DFT results

DD-RSH-CAM gives Re on Hf's site in HfO2 [Pca21] (remark: spin-orbit coupling matters here, and is left out; less sure for a partly filled d or f shell; an unsure finite-size correction) a (5-/3-) defect level above the top of the valence band of 5.94 eV and a (5-/3-) defect level below the bottom of the conduction band of 1.19 eV. r2SCAN gives the N_C–V_Si pair in 4H-carborundum (C_h–Si_k site pair, total magnetization 1 μ_B (q = -2) and 0 μ_B (q = -3)) (remark: this method missed its lab check) a (3-/2-) defect level above the top of the valence band of 2.34 eV and a (3-/2-) defect level below the bottom of the conduction band of 0.27 eV.